Simulation summary

An O atom (neighbours Ga at 1.89 Å (which has 3 O), Ga at 1.89 Å (4 O), Zn at 1.95 Å (4 O); 3.06 Å from the defect) at an O vacancy (charge 0; the missing O was bonded to 3 Ga; nearest metals Ga at 1.3 Å, Ga at 1.8 Å, Ga at 2.9 Å, Zn at 3.4 Å and Ga at 3.5 Å) in non-crystalline Ga-Zn oxide of metal composition Ga:Zn = 2:1 (1 eV broadening, energies calibrated against the measured ZnO peak) was studied in r²SCAN with a full core hole (remark: such values missed their lab check; a learned potential made the glass; includes a lasting rearrangement of the glass), where its O K-edge absorption onset at a cross section of 0.25 Mb equals 532.61 eV, its centroid energy of the O K-edge absorption spectrum between 528 and 548 eV equals 538.90 eV, its 1st peak energy in O K-XANES (of 4 peaks) equals 534.2 eV, its energy position of oxygen K-edge XANES peak 2 of 4 equals 539.1 eV, its O K-edge absorption peak energy (3rd of 4 peaks) equals 544.0 eV and its O K-edge NEXAFS peak position (4th of 4) equals 546.4 eV. Within r²SCAN with half a core hole, an O atom (neighbours In at 2.03 Å (which has 5 O), In at 2.04 Å (5 O), In at 2.16 Å (6 O); 3.88 Å from the defect) at an O vacancy (charge 0; the missing O was bonded to 1 In and 2 Ga; nearest metals In at 1.4 Å, Ga at 1.8 Å, Ga at 2.3 Å, In at 3.5 Å and In at 3.5 Å) in amorphous mixed oxide of indium, gallium and zinc in the atomic proportions 3:1:1 (1 eV broadening, energies calibrated against the measured ZnO peak) (remark: such values missed their lab check; a learned potential made the glass; it may ionize in a larger cell) is found to have an O K-edge absorption onset at a cross section of 0.25 Mb of 530.94 eV, a centroid energy of the O K-edge absorption spectrum between 528 and 548 eV of 538.62 eV, a 1st peak energy in O K-XANES (of 3 peaks) of 532.8 eV, an energy position of oxygen K-edge XANES peak 2 of 3 of 535.4 eV and an O K-edge absorption peak energy (3rd of 3 peaks) of 539.6 eV.